{"compound": "Ga3In3P4Sb2", "space_group": "Cm", "method": "hybrid DFT (HSE06)", "remark": "doubtful: it includes the strain energy of another functional's geometry", "energy of mixing from Ga3P2Sb and In3P2Sb in the Cm structure [meV/atom]": 7.621}